Task: estimate the PBEsol on HSE06 geometries result for nitrogen at the oxygen position paired with nitrogen at the oxygen position (N_O–N_O) in monoclinic ZrO2 in P2_1/c, #14 (charge +1, spin 1/2, on the O site with 3 Zr at a mean 2.09 Å and the O site with 3 Zr at a mean 2.09 Å, about C1 symmetry, nucleus: Zr with 5 O at 2.10 to 2.19 Å and 2 N at 2.11 to 2.21 Å, 2.11 Å from the atom with the most spin) (remark: the isotropic part is numerically unsure by about 3 MHz; the isotropic part lacks core polarization).
Answer: a_iso(⁹¹Zr) 4.61 MHz

Q: What does HSE06 give for yttrium at the hafnium position paired with an oxygen vacancy (Y_Hf–V_O) in ordered Hf0.5Zr0.5O2 in Pc, #7 (polar orthorhombic phase, Hf and Zr in alternate (001) planes, charge 0, spin 1/2, on the O site with 2 Hf and 1 Zr at a mean 2.11 Å, about C1 symmetry, nucleus: Zr with 7 O at 2.04 to 2.28 Å, 3.54 Å from the atom with the most spin) (remark: the isotropic part is numerically unsure by about 3 MHz; the isotropic part lacks core polarization)?
A: The a_iso(⁹¹Zr) is -12.9 MHz.